Simulation summary

Hg₂SeTe [Pmn2₁, orthorhombic], (110) surface plane, 12.0 Å thin film
functional: HSE
electron affinity: 4.1 eV

HfIrCuAl [F-43m], (110) surface, 4.4 Å film
functional: r²SCAN
average nearest-neighbor distance ⟨dNN⟩: 2.540 angstrom
slab thickness between the outermost nuclei: 2.511 angstrom
shortest interatomic distance: 2.496 angstrom

Ca₂IrCuN [P4/mmm, tetragonal]
functional: HSE
density of states within about 0.4 eV of the Fermi energy: 0.310 states/eV per atom

ScCuB [Cmcm, orthorhombic]
functional: PET-MAD-S 1.6 (machine-learned potential)
bulk modulus: 122 GPa

YTaN2O [Pnma], (100) surface, 11.4 Å film
functional: GGA-PBEsol
VBM depth below vacuum: 5.6 eV

SrAg₂GaSn [I4mm, tetragonal]
functional: vdW-DF-C09
density of states within about 0.4 eV of the Fermi energy: 0.427 states/eV per atom

cubic aluminum nitride [F-43m, cubic], Zn_Al center, 1 out of 27
functional: PBEsol+U+D4
net spin magnetization integrated over the cell: 0.999 Bohr magnetons
maximum local spin moment: 0.117 Bohr magnetons

B2 TiRu, Mg_Ru center, 1 out of 16
functional: vdW-DF3-opt1
density of states within about 0.4 eV of the Fermi energy: 0.371 states/eV per atom

Ga₅Al₃N₇P [P3m1, trigonal]
functional: SOGGA
calculated HOMO-LUMO gap: 0.000 eV

RuAl₁₂ [Im-3, cubic], (001) surface plane, 7.5 Å thin film
functional: r²SCAN
calculated electronic band gap: 0.0 eV

Cu₂HgBr₃I [Cm, monoclinic], Va_Br⁰ center (site 2 of 2), 35 atoms/cell
functional: GGA-PBEsol
remark: doubtful: the moment doesn't fit the electron count, so bands are partly filled on this k-mesh
net spin magnetization integrated over the cell: 0.513 Bohr magnetons
maximum local spin moment: 0.058 Bohr magnetons

TlHSnF₆ [P1, triclinic], Nb_Sn center, 1 out of 4
functional: HSEsol
calculated largest Eg near the Fermi energy: 3.282 eV
calculated HOMO-LUMO gap: 2.243 eV
net spin magnetization integrated over the cell: 1 Bohr magnetons
maximum local spin moment: 0.539 Bohr magnetons

CdHg₂ZnS₄ [I-42m, tetragonal]
functional: GGA-PBEsol
lowest Γ-point phonon frequency excluding acoustic modes (imaginary reported as negative): 33.68 cm⁻¹

TaNbW6 [Cmmm], neutral Ta-on-Nb antisite, 32-atom cell, from the pure elements
functional: HSE
remark: doubtful: it includes the strain energy of another functional's geometry
formation energy: -0.1 eV

La2Pt4AlGe3 [P-4m2]
functional: r²SCAN
density of states within about 0.4 eV of the Fermi energy: 0.516 states/eV per atom

Bi₂InSbTe₆ [Imm2, orthorhombic]
functional: GGA-PBEsol
V/N: 31 Å3/atom